Simulation summary

## double perovskite Ba₂ZnMoO₆
SevenNet-0 (machine-learned potential) results
softest optical mode frequency at q = 0 (negative if unstable): 103.4 cm⁻¹

## Y₃Sc₂GaN₆ (space group P3m1)
DFT (PBEsol) results
remark: doubtful: the gap is so narrow that the bands may be inverted
harmonic average of the effective mass of holes over crystal directions: 0.542 m₀

## Zn4SeTe3 (space group P-4m2)
GW (G0W0 from PBE) results
calculated bandgap: 2.0 eV

## KAgO (space group I4/mmm), [110]–[001] shear strain: +4.5%
DFT (r2SCAN) results
remark: doubtful
harmonic average of the effective mass of holes over crystal directions: 3.257 m₀

## In3GaP2As2 (space group Cm), -1.6% biaxial strain in the (010) plane
DFT (PBE) results
lattice parameter a: 13.74 Å
lattice constant b: 4.251 Å
c-axis lattice parameter: 7.205 Å
crystal density: 5.016 g/cc
mean NN distance: 2.501 Å
shortest center-to-vertex distance in the As coordination polyhedron: 2.489 Å

## elpasolite Rb₂NaYF₆
DFT (PBE) results
remark: doubtful
harmonic average of the effective mass of holes over crystal directions: 4.625 m₀

## Pb₂GeSi (space group R3m), keeping the Sn₂GeSi lattice
DFT (PBE) results
remark: doubtful
DOS within ~0.2 eV of EF: 0.094 states/eV per atom

## RhCoAl₂ (space group C2/m)
PET-OMat-S (machine-learned potential) results
remark: not the ground state
average volume per atom: 13 Å³ per atom

## PtNi₂ (space group I4/mmm)
DFT (PBEsol) results
magnetization M: 0.6 Bohr magnetons per atom

## SrCaF₄ (space group R3̄m), +3% biaxial strain parallel to (0001)
DFT (PBE) results
average volume per atom: 16 Å³ per atom

## In₂GaP₃ (space group P3m1), +1% biaxial strain parallel to (0001)
GFN1-xTB (tight binding) results
average volume per atom: 25 Å³ per atom

## Ba₃Ti₂SnO₉ (space group P4/mmm), under 8 GPa pressure
DFT (r2SCAN) results
calculated minimum direct energy gap: 2.376 eV